{"formula": "bare, unpassivated (100) TiN", "case": "surface Ti atom (bonded to 5 N, and to I of the adsorbate; level with the adsorbate-free surface's top heavy atom; one of 4 alike) beside intact adsorbed SiI4, coverage 0.86 per nm²", "xc": "RPBE ΔSCF on r2SCAN+rVV10 geometries", "remark": "its lab check passed, but had no case like this; partly dissociated, with a bond stretched by over 18%; at best metastable, as a reacted form is lower", "core-level Ti 2p3/2 binding-energy shift (relative to the substrate's own line) [eV]": 0.27}
{"formula": "AlSb", "sg": "#216", "case": "substitutional barium impurity at the aluminum site, with the pure elements as reservoirs", "xc": "rev-vdW-DF2 with HSE06 band edges", "remark": "not converged with the cell's size; not checked against measurements", "formation energy with Fermi level in mid gap [eV]": 0.77, "most stable charge with Fermi level in mid gap [e]": -1}
{"formula": "reaction Mo((CH3)3CN)2(N(CH3)2)2* → Mo((CH3)3CN)2(N(CH3)2)* + N(CH3)2* on Mo(321) precovered with 1.8 (CH3)3CN per nm²", "case": "1.67 nm² cell", "xc": "harmonic transition-state theory on r2SCAN+rVV10//rev-vdW-DF2", "remark": "the same calculation in rev-vdW-DF2 missed its lab check on clean surfaces' barriers; may be too fast, as any rise to the separated fragments isn't counted", "log10 of the reaction probability per collision from the gas (300 °C, if the layer doesn't block it)": 0.0}
{"formula": "bare anatase TiO2(101)", "case": "reaction Ti* + 2 BBr3(g) → [2 B in Ti's place, with 2 Br adsorbed]* + TiBr4(g) at a top Ti atom (originally bonded to 5 O), 1.55 nm² cell", "xc": "rev-vdW-DF2//r2SCAN+rVV10", "remark": "not checked against measurements", "reaction energy of the conversion [eV]": -3.06}
{"formula": "Cl/Si(111) (1 ML, one Cl on each top Si)", "case": "F atom (bonded to Si of the surface; F-surface Si 1.64 Å) of reacted XeF2 (split into Xe (with no bond to the surface) and 2 × F (on Si)), coverage 0.87 per nm²", "xc": "r2SCAN+rVV10", "remark": "other products may be lower", "height above the adsorbate-free surface's top heavy atom [Å]": -3.8}
{"formula": "adsorbate-free Ir (111) facet", "case": "Co atom (in C11H10Co2O5; bonded to 4 C and Co, and to Ir of the surface) of the adsorbed product of the step CCTBA → CO* + C11H10Co2O5* (CCTBA dissociates at its Co-C bond), coverage 0.98 per nm²", "xc": "r2SCAN on r2SCAN+rVV10 geometries", "remark": "the product may have lower forms", "Bader charge of Co (ground state) [e]": 0.53, "Bader charge of Co (with the core hole, counting its charge) [e]": 0.39, "adsorbate's gain of Bader electrons with the core hole (which overstates the charge transfer)": 0.97}
{"formula": "a-HfO2 on monolayer WS2", "case": "added Cl atom (bonded to 2 Hf at 2.44 to 2.74 Å with an angle of 94°; 1.0 Å into the amorphous HfO2 from the interface) at an O dangling bond (backed by two Hf) with Cl in place of the O (charge 0; 1.0 Å into the amorphous HfO2 from the interface) in a stack", "xc": "r2SCAN ΔSCF on HSE06+D3(BJ) geometries", "remark": "atoms' shifts narrowly missed their lab check; one small model of the interface", "core-level Cl 2p3/2 binding energy (from the valence band maximum of monolayer WS2, calibrated to one measured line) [eV]": 197.39}
{"formula": "C", "sg": "#227", "case": "oxygen–boron defect pair (O_{C}–B_{C}), charge 0, spin 1/2, about Cs symmetry", "xc": "PBEsol on HSE06 geometries", "net spin on all the B atoms [electrons]": 0.00, "net spin on all the C atoms [electrons]": 0.90, "net spin on all the O atoms [electrons]": 0.10}